Calculated properties

Within r2SCAN+rVV10, WMoTe4 (Cm) is found to have an a of 14.40 Å, a lattice parameter b of 3.546 Å and a c lattice constant of 6.141 Å. The (010) surface of Zn3S2Se (Imm2) (17.3 Å film) was studied in HSE06@PBE, where its ionisation energy equals 6.50 eV. Within LDA, Sn2SiGe3 (P3m1) is found to have a DOS within ~0.4 eV of EF of 0.064 states/eV per atom. GeSb2S2Te2 (R3m) was studied in LDA, where its E_f equals -0.15 eV atom⁻¹.